Formula  Space group  System  Functional  Specific surface energy [J m-2]
monoclinic Ba2Al2S5  C2/c, monoclinic  (010) surface plane, S-terminated, with 2 S beneath  r2SCAN+rVV10  0.5
orthorhombic MgFeCrO4  Imma, orthorhombic  (110) surface plane, terminated by a half layer of Mg, with 2 O beneath  r2SCAN+U  1.5
Ca2FeSbO6  P21/c  (010) surface, ending in 2 O over Ca  r2SCAN+U  1.4
Nb2PdS6  C2/m  (40-1) surface, ending in S over S, Nb, S and Pd  r2SCAN+rVV10  0.3